Calculated properties

Calculations on the (1 1 0) zinc-blende BP surface (F-43m) (9.6 Å thick layer) with LDA yield an electron affinity (EA) of 5.31 eV.
Calculations on the (1 1 1) vacancy-ordered double perovskite Rb2PtI6 surface (19.3 Å thick layer) with HSE06@PBE yield an electron affinity (EA) of 4.77 eV.
With PBEsol, we obtain for the (1 0 0) In3P2As surface (I-4m2) (4.2 Å thick layer) an electron affinity (EA) of 3.59 eV.
Calculations on a tin dopant on a gallium site in a sheet of GaTeCl (1 of 12 replaced) with LDA yield an electron affinity (EA) of 5.23 eV.
Calculations on the (1 1 0) rock-salt PbSe surface (8.6 Å thick layer) with revPBE yield an electron affinity (EA) of 3.24 eV. As measured, PbSe (Fm-3m) has an electron affinity of 4.2 eV.
Calculations on the (1 1 0) Pb3Se2Te surface (I4/mmm) (6.2 Å thick layer) with PBE yield an electron affinity (EA) of 3.30 eV.
Calculations on the (11-20) ordered Mg0.5Zn0.5O surface (P-6m2) (7.0 Å thick layer) with HSE06@PBE yield an electron affinity (EA) of 3.17 eV.
With PBE, we obtain for the (111) surface of diamond cubic Si (Fd-3m) (12.6 Å film, hydrogen-capped) an electron affinity (EA) of 3.82 eV.
Calculations on the (11-20) alpha-NaFeO2-type KBiS2 surface (12.3 Å thick layer) with r2SCAN+rVV10 yield an electron affinity (EA) of 2.50 eV.
Calculations on a (100)-oriented film of HfO2 (roughly 8 Å in thickness, outermost O sites occupied by Se) with PBE yield an electron affinity (EA) of 4.79 eV.
With PBEsol, we obtain for the (0 1 0) ordered Ge0.5Si0.5O2 surface (Pmn2_1) (8.7 Å thick layer) an electron affinity (EA) of 5.20 eV.
With HSE06, we obtain for the (11-20) ordered Ga0.2Al0.8As0.6Sb0.4 surface (R3m) (4.2 Å thick layer) an electron affinity (EA) of 3.46 eV.
Calculations on a two-dimensional (2D) nanosheet of CoIrCl6 with HSE06 yield an electron affinity (EA) of 5.04 eV.
With r2SCAN+D3(BJ), we obtain for a two-dimensional (2D) nanosheet of MoSTe (R3m) (1 layer thick) (remark: doubtful) an electron affinity (EA) of 3.40 eV.
With LDA, we obtain for a two-dimensional (2D) nanosheet of BiSbSe3 (R3m) (1 layer thick) an electron affinity (EA) of 5.02 eV.
Calculations on a sheet of rhombohedral Bi2Se3 (R-3m) (2 layers) with HSE06@PBE yield an electron affinity (EA) of 4.91 eV.
Calculations on the (11-20) Li2SnN2 surface (P-3m1) (4.9 Å thick layer) with PBE+D3(BJ) yield an electron affinity (EA) of 3.73 eV.
With LDA, we obtain for a (11-20)-oriented film of ordered Hg0.4Zn0.6S (approximately 8 Å thick, indexed in the ordered unit cell, with Te on the outermost S sites) an electron affinity (EA) of 4.08 eV.
With PBEsol, we obtain for the (11-20) ordered SnS0.5Se0.5 surface (R-3m) (4.1 Å thick layer) an electron affinity (EA) of 3.63 eV.
Calculations on a sheet of Bi2Sb2Se3Te3 (Pm) (2 layers) with PBE+D4 (remark: doubtful) yield an electron affinity (EA) of 4.46 eV.
Calculations on a sheet of InGaS2 (R3m) (1 layer) with PBE+D3(BJ) (remark: doubtful) yield an electron affinity (EA) of 4.24 eV.
With HSE06@PBE, we obtain for the (0 0 1) MgZn2O3 surface (Immm) (18.0 Å thick layer) an electron affinity (EA) of 4.50 eV.
With r2SCAN, we obtain for the (0001) hexagonal La2O3 surface (P-3m1) (6.2 Å thick layer) an electron affinity (EA) of 1.39 eV. As measured, La2O3 (P-3m1) has an electron affinity of 1.9 eV.
Calculations on the (0 1 0) ScInS3 surface (Cm) (5.7 Å thick layer) with PBE yield an electron affinity (EA) of 4.59 eV.
With LDA, we obtain for the (1 0 0) GaInAlN3 surface (C2/m) (7.5 Å thick layer) an electron affinity (EA) of 6.60 eV.
Calculations on the (10-10) surface of wurtzite AlN (P63mc) (10.8 Å film) with SCAN yield an electron affinity (EA) of 2.80 eV. As measured, AlN (P63mc) has an electron affinity of 1.9 eV.
Calculations on the (1 0 0) ordered In0.6Ga0.4As0.8Sb0.2 surface (Imm2) (8.5 Å thick layer) with PBEsol yield an electron affinity (EA) of 4.01 eV.
Calculations on a two-dimensional (2D) nanosheet of Sb2Se2Te (R3m) (2L) with PBE0@PBE (remark: doubtful) yield an electron affinity (EA) of 4.73 eV.
Calculations on a (11-20)-oriented film of Sr2NF (approximately 8 Å thick, {110} in cubic notation, with chlorine replacing the outermost fluorine) with PBE+D3(BJ) yield an electron affinity (EA) of 1.61 eV.
Calculations on the (0 0 1) PbF2 surface (P2_12_12_1) (4.0 Å thick layer) with PW91 yield an electron affinity (EA) of 1.62 eV.
Calculations on a two-dimensional (2D) nanosheet of Cu2WP2Cl2 with PBEsol (remark: doubtful) yield an electron affinity (EA) of 3.64 eV.
With PBEsol+D3(BJ), we obtain for the (100) surface of In2S2Se (C2) (14.8 Å film) an electron affinity (EA) of 5.44 eV.